DFT results

crystal & case & theory & energy difference ΔE with respect to the unstrained lattice [meV atom⁻¹] & avg. in-plane σ2D (tension > 0) [N/m] \\
\hline
tungsten sulfide (WS2) & ultrathin sheet, -0.8% biaxial strain in its plane & PET-OMat-S (machine-learned potential) & 1.956 & -1.353 \\